DFT results

HfTi3Pt18In2 (I4mm); OFR2 (remark: doubtful: it includes the strain energy of another functional's geometry); enthalpy of mixing ΔH_mix from the P4/mmm end members Ti2Pt9In and Hf2Pt9In 2.787 meV/atom